Calculated properties

Task: estimate the rev-vdW-DF2 result for C2H5* on Co/Si-terminated CoSi(100) with Si* preadsorbed at 15.4 nm⁻² (1.17 nm² cell) (remark: this method missed its lab check on clean surfaces; the surface itself rearranges; the layer rearranges into a higher form than its reference, and a lower one may exist).
Answer: formation energy referenced to gas-phase CH4 and H2 0.34 eV and adsorption energy difference from the bare surface (positive if weaker) -0.41 eV

Q: What does transition-state theory on r2SCAN+rVV10 give for H2 adsorbed on a-Al2O3 with chemisorbed Mo(NtBu)2(NMe2) (OH: 7.2 nm⁻², bound through O, formed from Mo(NtBu)2(NMe2)2 + O-H* with HNMe2 released) (2.22 nm² cell, gas at 10 Pa) (remark: not checked against measurements; one patch of a glass that a learned potential made; the precursor's own reaction is doubtful; the slab has a lower form)?
A: The log10 θ_eq of the intact molecule at 250 °C, neglecting reactions is -7.9.

Q: What does hybrid DFT (HSE06) give for a C substitutional on O in m-HfO2 (on the O site with 3 Hf neighbours at a mean 2.08 Å, net spin 0 μB at charge +2 and 1 μB at charge +1, in a metastable form at charge +2) (remark: one charge is never the lowest (negative U); the spin is unsure)?
A: The mass-weighted displacement ΔQ between charge states +2 and +1 is 2.62 amu^½ Å and the ΔR_max between charge states +2 and +1 is 0.18 Å.

Q: What does RPBE//r2SCAN+rVV10 give for the reaction Ga* + 3 F* + 2 CH3COOH(g) → Ga vacancy + GaF(CH3COO)2(g) + 2 HF(g) at a top Ga atom (originally bonded to 3 F and 2 O) on (010) surface of fluorinated β-Ga2O3, 11.6 F atoms/nm² (1.37 nm² cell) (remark: r2SCAN+rVV10 missed its lab check on which materials etch; the surface is metastable, as it has a lower form)?
A: The ΔE_rxn per atom removed (overall reaction) is 1.86 eV.

Task: estimate the r2SCAN ΔSCF on r2SCAN+rVV10 geometries result for a C atom (in C6H14NSi; bonded to 3 H and C; one of 4 alike) of reacted SiH3(NiPr2) (split into C6H14NSi (on O and Ru) and 3 × H (on Ru)) on Ru(0001) with a quarter monolayer of atomic oxygen adsorbed at hcp hollows in a (2×2) arrangement (coverage 0.99 per nm²) (remark: not checked against measurements; other products may be lower).
Answer: initial-state contribution to the C 1s core-level shift relative to C bonded to 3 H and C in gas-phase SiH3(NiPr2) (work function of the adsorbate-free surface added) 0.75 eV

Task: estimate the PBEsol on r2SCAN+rVV10 geometries result for a Pca2_1 Hf0.5Zr0.5O2 (111) slab in vacuum (3 cation layers) (polar axis c, Hf and Zr in alternate planes, with 4 H2O taken up on each face per 45 Å² cell) (remark: not checked against measurements; some molecules are loosely bound and turn easily; sensitive to the arrangement of H).
Answer: vacuum level difference between the polar faces (positive minus negative) -2.26 eV

Q: What does scalar-relativistic PBE0 give for a free pair of neutral lithium and tungsten atoms (lowest electronic state found, classical scattering by the repulsive part of the potential, by centre-of-mass energy) (remark: not checked against measurements)?
A: The elastic momentum-transfer cross section Q_m at 100 eV is 2.10 Å², the elastic momentum-transfer cross section Q_m at 300 eV is 1.14 Å², the elastic momentum-transfer cross section Q_m at 1000 eV is 0.516 Å² and the elastic momentum-transfer cross section Q_m at 3000 eV is 0.218 Å².

Task: estimate the PBE0-D3(BJ)/SMD//B3LYP-D4 result for the aqueous cleavage of the Ge-H bond of Ge(GeH3)(OH)2-H (a cluster model of germanium) by F⁻ (3 further explicit waters, etchant at 1 mol/L, an alternative to the lowest path found, associative path) (remark: this method missed its lab check; ωB97M-V's barriers for Ge and SiGe are far above those from measured etch rates).
Answer: Gibbs free energy of activation ΔG‡ at 25 °C for the greatest climb from the reactants or any previously reached minimum 139.5 kJ mol⁻¹